Calculated properties

At the r2SCAN with semicore states level, an O atom (bonded to 2 In and 1 Ga at 1.83 to 2.10 Å) in amorphous-phase InGaZnO₄ (defect-free, quenched sample 6) (remark: such values missed their lab check; a learned potential made the glass) shows a C_Q(¹⁷O) of 3.96 MHz.